r²SCAN+rVV10 run on HgTeSe₂ (space group C2/m) finished: density = 7.37 g/cm³, energy above competing phases = 10 meV/atom, cohesive energy = 2.29 eV/atom
r2SCAN run on YSeS (space group Immm) finished: density = 4.62 g/cm³, energy above competing phases = 18 meV/atom, cohesive energy = 5.13 eV/atom
r2SCAN run on NbSc₃₅Sb₁₈P₁₈ (space group P3m1) finished: density = 4.66 g/cm³, energy above competing phases = 33 meV/atom, cohesive energy = 4.89 eV/atom, states at Fermi level = 0.29 per eV per atom
r²SCAN+rVV10 run on YBa₅O₆ (space group C2/m) finished: density = 6.25 g/cm³, energy above competing phases = 20 meV/atom, cohesive energy = 5.65 eV/atom, states at Fermi level = 0.16 per eV per atom
r2SCAN run on MnRu4Ga3 (space group Im-3m) finished: density = 10.32 g/cm³, energy above competing phases = 6 meV/atom, cohesive energy = 4.95 eV/atom, states at Fermi level = 0.83 per eV per atom
r2SCAN run on Rh₂TaMg (space group P4/mmm) finished: density = 10.92 g/cm³, energy above competing phases = 32 meV/atom, cohesive energy = 5.73 eV/atom, states at Fermi level = 0.70 per eV per atom
r²SCAN+rVV10 run on Tb₄P₃S (space group I4/mmm) finished: density = 7.05 g/cm³, energy above competing phases = -1 meV/atom, states at Fermi level = 0.19 per eV per atom
r2SCAN run on Ti₂ZrO₆ (space group C2/m) finished: density = 4.52 g/cm³, energy above competing phases = 51 meV/atom, cohesive energy = 6.98 eV/atom [lab value: Ti2ZrO6 (srilankite, Pbcn): density = 4.77 g/cm³]
r²SCAN+rVV10 run on cubic BiAuCa finished: density = 9.15 g/cm³, energy above competing phases = -94 meV/atom, cohesive energy = 3.65 eV/atom, states at Fermi level = 0.09 per eV per atom
r²SCAN+rVV10 run on Ag₃SrAs₂ (space group C2/m) finished: density = 7.35 g/cm³, energy above competing phases = 32 meV/atom, cohesive energy = 3.38 eV/atom, states at Fermi level = 0.22 per eV per atom
r2SCAN run on CoNi₉Li₆O₂₀ (space group C2/m) finished: density = 4.74 g/cm³, energy above competing phases = 61 meV/atom, cohesive energy = 4.49 eV/atom, states at Fermi level = 0.31 per eV per atom
r2SCAN run on SnBeCu₂Te₄ (space group I-42m) finished: density = 5.88 g/cm³, energy above competing phases = 23 meV/atom, cohesive energy = 3.22 eV/atom
r2SCAN run on SmZnTl (space group P63/mmc) finished: density = 9.75 g/cm³, energy above competing phases = 48 meV/atom, states at Fermi level = 0.43 per eV per atom
r²SCAN+rVV10 run on CuAu-ordered InAlAs2 (space group P-4m2) finished: density = 4.80 g/cm³, energy above competing phases = 12 meV/atom, cohesive energy = 3.60 eV/atom
r2SCAN run on RhNiSc (space group Imma) finished: density = 7.74 g/cm³, energy above competing phases = 72 meV/atom, cohesive energy = 5.35 eV/atom, states at Fermi level = 0.98 per eV per atom
r2SCAN run on Zr₅Sc₃ZnN₈ (space group R3m), no spin finished: density = 6.25 g/cm³, cohesive energy = 6.19 eV/atom, states at Fermi level = 0.333 per eV per atom
r2SCAN run on Nb₅BaK₄O₁₅ (space group C2/m) finished: density = 5.11 g/cm³, energy above competing phases = -1 meV/atom, cohesive energy = 6.07 eV/atom, states at Fermi level = 0.15 per eV per atom
r2SCAN run on Eu₃B₂O₆ (space group C2/c) finished: density = 6.43 g/cm³, energy above competing phases = 4 meV/atom, cohesive energy = 6.32 eV/atom [lab value: Eu3B2O6 (rhombohedral, R-3c): density = 6.31 g/cm³ (single crystal)]
r2SCAN run on BeRh₃₆Ni₂₃La₁₂ (space group P-6m2) finished: density = 9.73 g/cm³, energy above competing phases = 15 meV/atom, cohesive energy = 5.28 eV/atom, states at Fermi level = 0.90 per eV per atom
r²SCAN+rVV10 run on IrSr₃O₆ (space group P2₁/c) finished: density = 6.30 g/cm³, energy above competing phases = 19 meV/atom, cohesive energy = 5.40 eV/atom
r2SCAN run on Pt₃Zr₇ (space group P6₃mc) finished: density = 9.39 g/cm³, energy above competing phases = 6 meV/atom, cohesive energy = 6.43 eV/atom, states at Fermi level = 1.04 per eV per atom
r²SCAN+rVV10 run on Ba7Bi3O2 (space group I4/mmm) finished: density = 6.41 g/cm³, energy above competing phases = 18 meV/atom, cohesive energy = 4.13 eV/atom, states at Fermi level = 0.38 per eV per atom
r2SCAN run on AlCo₂B₂ (space group Cmmm) finished: density = 6.25 g/cm³, energy above competing phases = 69 meV/atom, cohesive energy = 5.35 eV/atom, states at Fermi level = 0.36 per eV per atom
r2SCAN run on AlZr₄N₂ (space group Cmcm) finished: density = 6.29 g/cm³, energy above competing phases = 53 meV/atom, cohesive energy = 6.42 eV/atom, states at Fermi level = 0.37 per eV per atom